DFT results

According to HSE, interstitial Mn in GaAlSb2 (P-4m2) (an ordered alloy, with the pure elements as reservoirs) (remark: a lower state may be missing; a hybrid suits this metal reservoir poorly; not checked against measurements) has a formation energy with Fermi level in mid gap of 1.03 eV, a most stable charge with Fermi level in mid gap of 2 e, a formation energy with Fermi level at valence band top (charge +2) of -0.07 eV and a formation energy with Fermi level at valence band top (charge +1) of 0.56 eV. According to r²SCAN with HSE06 band edges, an O(i) center in luzonite Ga0.75Al0.25As (an ordered alloy, with the pure elements as reservoirs) (remark: a lower state may be missing; not checked against measurements) has a formation energy with Fermi level in mid gap of -1.56 eV and a most stable charge with Fermi level in mid gap of 0.00 e. According to r²SCAN with HSE06 band edges, a Nb(Ba) center in rhombohedral TiBaO3 (R3m, rhombohedral) (with the pure elements as reservoirs) (remark: not checked against measurements) has a formation energy with Fermi level in mid gap of 1.38 eV and a most stable charge with Fermi level in mid gap of 3 e. At the rev-vdW-DF2 with HSE06 band edges level, a F(Te) center in Bi3SbTe6 (R-3m, rhombohedral) (an ordered alloy, on the 3a site with 6 Bi neighbours at a mean 3.26 Å, with the pure elements as reservoirs) (remark: not checked against measurements) shows a formation energy with Fermi level in mid gap of -1.91 eV and a most stable charge with Fermi level in mid gap of 1 e. According to r²SCAN with HSE06 band edges, a Rh(Ga) center in zinc-blende GaP (with the pure elements as reservoirs) (remark: not checked against measurements) has a formation energy with Fermi level in mid gap of 1.57 eV and a most stable charge with Fermi level in mid gap of 0.00 e. At the r²SCAN with HSE06 band edges level, a Ni(Ti) center in TiZrPb2O6 (R3m, rhombohedral) (with the pure elements as reservoirs) (remark: not checked against measurements) shows a formation energy with Fermi level in mid gap of 6.64 eV and a most stable charge with Fermi level in mid gap of -2 e. According to r²SCAN+rVV10 with HSE06 band edges, a Ga(Ge) center in ordered GeSe0.75S0.25 (P-1, triclinic) (an ordered alloy, on the 2i site with 1 S + 2 Se neighbours at a mean 2.53 Å, with the pure elements as reservoirs) (remark: not checked against measurements) has a formation energy with Fermi level in mid gap of -0.22 eV and a most stable charge with Fermi level in mid gap of -1 e. According to r²SCAN with HSE06 band edges, a C(Zn) center in ordered Mg0.25Zn0.75Se (P-43m, cubic) (an ordered alloy, with the pure elements as reservoirs) (remark: not checked against measurements) has a formation energy with Fermi level in mid gap of 6.74 eV and a most stable charge with Fermi level in mid gap of 1 e. At the r²SCAN with HSE06 band edges level, a Li(i) center in ordered In0.25Al0.75As (P-43m, cubic) (an ordered alloy, with the pure elements as reservoirs) (remark: a lower state may be missing; not checked against measurements) shows a formation energy with Fermi level in mid gap of -0.46 eV and a most stable charge with Fermi level in mid gap of 1 e. According to r²SCAN+rVV10 with HSE06 band edges, an As(Te) center in ordered Mg0.75Cd0.25Te (P-43m, cubic) (an ordered alloy, with the pure elements as reservoirs) (remark: not checked against measurements) has a formation energy with Fermi level in mid gap of 1.44 eV and a most stable charge with Fermi level in mid gap of -1 e. According to HSE, a C(Mg) center in ordered Mg0.125Zn0.875Se (F-43m, cubic) (an ordered alloy, with the pure elements as reservoirs) (remark: not checked against measurements) has a formation energy with Fermi level in mid gap of 7.57 eV, a most stable charge with Fermi level in mid gap of 1 e, a formation energy with Fermi level at valence band top (charge +2) of 5.34 eV, a formation energy with Fermi level at valence band top (charge +1) of 6.32 eV and a formation energy with Fermi level at valence band top (charge 0) of 7.99 eV. At the r²SCAN+rVV10 with HSE06 band edges level, an As(Pb) center in rock-salt PbSe (Fm-3m, cubic) (with the pure elements as reservoirs) (remark: not checked against measurements) shows a formation energy with Fermi level in mid gap of 1.81 eV and a most stable charge with Fermi level in mid gap of 1 e.